First-principles data

Formula	Symmetry	Method	Result
rock-salt SnTe	Fm-3m	r2SCAN+rVV10	localised surface plasmon Q factor (−ε1/ε2) for 350 nm light 1.71; 350 nm reflectivity 76 %; difference in %R between polarizations (λ = 350 nm) 0 points
Pb4MgS5	R-3m	r2SCAN+rVV10	density ρ 6.88 g/cm^3; E_compound − E_competing phases 45 meV per atom; E_coh per atom 3.79 eV atom⁻¹